First-principles data

DFT (r2SCAN) run on tetragonal PaMn2Ga2 (I4/mmm, tetragonal) finished: mass density = 8.84 g/cm³, ΔE vs. competing phases = 18 meV atom⁻¹, energy of cohesion = 3.98 eV per atom, total density of states (TDOS) at EF = 1.03 per eV per atom
DFT (r2SCAN) run on orthorhombic Hf2CuSi3 (Pmmn, orthorhombic), ISPIN = 1 finished: mass density = 8.71 g/cm³, energy of cohesion = 5.49 eV per atom, total density of states (TDOS) at EF = 0.383 per eV per atom
r2SCAN+rVV10 run on monoclinic Zn3Sb2P4 (P2_1, monoclinic) finished: mass density = 4.53 g/cm³, ΔE vs. competing phases = 35 meV atom⁻¹, energy of cohesion = 2.95 eV per atom
r2SCAN+rVV10 run on tetragonal CuTiSbS4 (P4_122, tetragonal) finished: mass density = 4.33 g/cm³, ΔE vs. competing phases = 11 meV atom⁻¹, energy of cohesion = 4.29 eV per atom
r2SCAN+U run on triclinic RhVOF4 (P-1, triclinic) finished: mass density = 4.72 g/cm³, ΔE vs. competing phases = 53 meV atom⁻¹
DFT (r2SCAN) run on CrB-type MoB finished: mass density = 8.61 g/cm³, ΔE vs. competing phases = 12 meV atom⁻¹, energy of cohesion = 6.42 eV per atom, total density of states (TDOS) at EF = 0.43 per eV per atom [experiment: density = 8.5 g/cm³ (β, orthorhombic)]
DFT (r2SCAN) run on BiTi3N3 (P4/nmm), no spin finished: mass density = 6.80 g/cm³, energy of cohesion = 5.88 eV per atom, total density of states (TDOS) at EF = 0.334 per eV per atom
DFT (r2SCAN) run on CaAg2HfO4 (P42/nnm) finished: mass density = 5.15 g/cm³, ΔE vs. competing phases = 274 meV atom⁻¹, energy of cohesion = 5.26 eV per atom